First-principles data

r2SCAN run on an O dangling bond (backed by one Si) near the interface of SiO2 on 3C-SiC(001), 3.6 Å into the amorphous SiO2 from interface 1, Fermi level at the VBM of 3C-SiC, against H2 molecules (remark: one site in one model; not checked against measurements) finished: formation energy of the defect in charge state 0 relative to the same site passivated by hydrogen = 3.20 eV
HSE06 run on N dangling bond (backed by three Ga) near the interface of Si3N4 on GaN(1-100), 1.1 Å into the GaN from interface 2, E_F at the GaN VBM, vs. H2 molecules (remark: one site in one model; not checked against measurements) finished: formation energy of the defect in charge state 0 relative to the same site passivated by hydrogen = 2.43 eV, formation energy of the defect in charge state -1 relative to the same site passivated by hydrogen = 3.99 eV